DFT results

formula; system; method; remark; result
a-InGaZnO (In:Ga:Zn = 5:1:6); "Zn atom (bonded to 5 O; 3.45 Å from the defect) at an O vacancy (charge +2; the missing O was bonded to 2 In and 2 Zn; nearest metals Zn at 2.0 Å, Zn at 2.4 Å, In at 2.4 Å, In at 2.7 Å and Zn at 3.0 Å)"; r2SCAN; "not checked against measurements; a learned potential made the glass; without the cell's charged background, about 0.2 eV higher per unit of positive charge; with the core hole its sign may differ"; "Zn 1s XPS binding energy shift (initial-state approximation) referenced to the mean of all Zn sites in the defect-free film -0.20 eV; defect-induced initial-state shift in the Zn 1s binding energy of the same atom -0.10 eV"
single Sn atom on freestanding monolayer 1H-WSe2 with a V_W defect; -; rev-vdW-DF2 on r²SCAN+rVV10 geometries; "not checked against measurements; assumes that the spin changes freely; leaving the opening costs more"; penetration barrier through the sheet from the most stable site 1.88 eV